Computed values

At the PBEsol level, the AlGa₃P₄/Si heterojunction with anion–Si interface bonds and +0% strain in the Si shows an absolute strain in the barrier layer of 0.220 %.
According to PBEsol, the anion-first InP/InAs interface with InAs under −2.2% strain has an absolute strain in the barrier layer of 1.28 %.